When the third intermediate in the aqueous cleavage of the Si-O bond of SiF3-OAs(OH)2 (a cluster model of arsenic-doped oxide) by OH⁻ (3 further explicit waters, etchant at 1 mol/L, associative path; at this point: adduct) is calculated with ωB97M-V/SMD//B3LYP-D4, the Wiberg bond order (WBO) of the silicon–oxygen bond to the leaving group is 0.33, the IAO atomic charge at the Si centre is 1.93 e and the IAO charge on the leaving O is -0.78 e.

When the second transition state in the aqueous cleavage of the Si-O bond of SiF3-OSiF3 (a cluster model of SiO2) by water (3 further explicit waters, in pure water, associative path; at this point: H transfer) is calculated with ωB97M-V/SMD//B3LYP-D4, the Wiberg bond order (WBO) of the silicon–oxygen bond to the leaving group is 0.61, the IAO atomic charge at the Si centre is 2.04 e and the IAO charge on the leaving O is -1.03 e.